HfO<sub>2</sub>(-111) (monoclinic, clean surface), surface Hf atom (bonded to 6 O; 1.4 Å below the surface's top heavy atom; one of 9 alike) by HSE06 ΔSCF on r²SCAN+rVV10 geometries (remark: its lab check passed, but had no case like this; its calibration, in a metal, may not carry over; less sure for a transition metal in a compound) -> Hf 4f7/2 BE (vs. E<sub>vac</sub>, one-point calibration to experiment) 21.66 eV